First-principles data

Calculations on AgRh$_2$Si (P4/mmm, No. 123) with r2SCAN meta-GGA yield a formation energy from the elements of -0.48 eV atom⁻¹.
Calculations on HfRu$_2$Sb$_2$ (I4/mmm, No. 139) with RPA@r2SCAN yield a formation energy from the elements of 0.09 eV atom⁻¹.
With DFT (PBEsol), we obtain for Zr$_3$Pt$_4$As$_4$ (I$\bar{4}$2m, No. 121) a formation energy from the elements of -0.81 eV atom⁻¹.
Calculations on AgC$_2$Se$_2$O$_6$F$_6$ (P$\bar{1}$, No. 2) with rVV10 yield a formation energy from the elements of -0.93 eV atom⁻¹.
Calculations on Sr$_2$CdBi$_2$ (Cmc2$_1$, No. 36) with DFT (PBEsol) yield a formation energy from the elements of -0.74 eV atom⁻¹.
With r2SCAN+rVV10, we obtain for ZrPb2S5Se (P3m1) a formation energy from the elements of -0.72 eV atom⁻¹.
Calculations on calcium stannate (Cmcm, No. 63) with HSE06 hybrid DFT (remark: doubtful: it includes the strain energy of another functional's geometry) yield a formation energy from the elements of -2.30 eV atom⁻¹.
Calculations on MgAu$_4$Sn (F$\bar{4}$3m, No. 216) with AM05 (remark: doubtful: it includes the strain energy of another functional's geometry) yield a formation energy from the elements of -0.17 eV atom⁻¹.
Calculations on KAuC$_2$ (P4/mmm, No. 123) with PET-OMat-S (machine-learned potential) yield a formation energy from the elements of 0.10 eV atom⁻¹.
Calculations on Sn$_2$Ge$_2$SeTe$_3$ (R3m, No. 160) with optB88-vdW (remark: doubtful: it includes the strain energy of another functional's geometry) yield a formation energy from the elements of -0.23 eV atom⁻¹.
Calculations on MgLuAlO$_4$ (Imma, No. 74) with MACE-MPA-0 (machine-learned potential) yield a formation energy from the elements of -3.20 eV atom⁻¹.
Calculations on TiMo$_3$ (Immm, No. 71) with r2SCAN meta-GGA yield a formation energy from the elements of -0.14 eV atom⁻¹.
With r2SCAN meta-GGA, we obtain for famatinite-type In3GaAs4 (I-42m) a formation energy from the elements of -0.40 eV atom⁻¹.
Calculations on B19 MoIr (Pmma) with DFT (PBEsol) yield a formation energy from the elements of -0.34 eV atom⁻¹.
Calculations on TaPdSi (P$\bar{6}$2m, No. 189) with vdW-DF3-opt2 (remark: doubtful: it includes the strain energy of another functional's geometry) yield a formation energy from the elements of -0.52 eV atom⁻¹.
Calculations on Ru2Ge (P-62m) with rSCAN yield a formation energy from the elements of 0.04 eV atom⁻¹.
With optB88-vdW, we obtain for K2O (Pnma) a formation energy from the elements of -1.39 eV atom⁻¹. In experiments on K2O (anti-fluorite, Fm-3m), the formation enthalpy is -86.4 kcal/mol (298 K).
Calculations on Mg$_2$PbSeS$_2$ (C2/m, No. 12) with r2SCAN meta-GGA yield a formation energy from the elements of -1.25 eV atom⁻¹.
With rev-vdW-DF2, we obtain for Hg$_3$ZnSeTe$_3$ (Pmm2, No. 25) a formation energy from the elements of -0.18 eV atom⁻¹.
Calculations on Hf$_6$ScInN$_2$ (Amm2, No. 38) with PET-OMAD-S (machine-learned potential) yield a formation energy from the elements of -0.87 eV atom⁻¹.
Calculations on SrCaY4Ag4Au2 (Imm2) with DFT-LDA (remark: doubtful: it includes the strain energy of another functional's geometry) yield a formation energy from the elements of -0.50 eV atom⁻¹.
With r2SCAN meta-GGA, we obtain for Ba$_2$Cu$_2$HfSe$_4$S (Cm, No. 8) a formation energy from the elements of -1.53 eV atom⁻¹.
Calculations on CsRbS (F-43m) with r2SCAN meta-GGA yield a formation energy from the elements of -1.21 eV atom⁻¹.
Calculations on CdMg$_3$SeTe$_3$ (Amm2, No. 38) with r2SCAN meta-GGA yield a formation energy from the elements of -1.00 eV atom⁻¹.
With DFT (PBEsol), we obtain for SrPt$_3$Si$_2$ (P6/mmm, No. 191) a formation energy from the elements of -0.87 eV atom⁻¹.
Calculations on La4NiPt3Bi4 (P-43m) with MACE-MPA-0 (machine-learned potential) yield a formation energy from the elements of -0.96 eV atom⁻¹.
Calculations on La2Pd2SiAs (P-6m2) with r2SCAN meta-GGA yield a formation energy from the elements of -1.19 eV atom⁻¹.
Calculations on InAl$_2$BP$_4$ (R3m, No. 160) with DFT-LDA yield a formation energy from the elements of -0.23 eV atom⁻¹.
Calculations on Cd$_8$SeTe$_7$ (P$\bar{4}$2m, No. 111) with N12 yield a formation energy from the elements of -0.40 eV atom⁻¹.
Calculations on Cd$_4$HgTe$_5$ (I$\bar{4}$m2, No. 119) with optB88-vdW (remark: doubtful: it includes the strain energy of another functional's geometry) yield a formation energy from the elements of -0.33 eV atom⁻¹.
Calculations on HfZrTa2Si2 (Cm) with DFT (PBEsol) yield a formation energy from the elements of -0.69 eV atom⁻¹.
With MS-PBEl, we obtain for MnAgGa (P63/mmc) (remark: doubtful: it includes the strain energy of another functional's geometry) a formation energy from the elements of -0.05 eV atom⁻¹.